First-principles data

Ba2SnRuO6 [Fm-3m] by r2SCAN → cell volume per atom 13.6 Å³/atom
K4Mg3MnF12 [No. 229] by r²SCAN+U shifted to the HSE06 gap → RI (long-wavelength limit) 1.43, clamped-ion dielectric permittivity ε(∞) 2.04, refractive index at 589 nm 1.43, Abbe value 110, lowest photon energy with direct absorption coefficient α_dir ≥ 1 μm⁻¹ 8.24 eV, calculated absorption onset relative to the band gap 2.25 eV
FePtO4 [No. 109] by r²SCAN+U → dip position in the reflection spectrum 670 nm, reflectivity at the dip wavelength 20 %
RbNa5Be8O11 [No. 2] by r2SCAN → effective mass of holes at 9° to the a-axis 8.4 m₀, valence-band hole effective mass at an angle of 16° to c 16 m₀, effective mass of holes at 18° to the ac-plane normal 23 m₀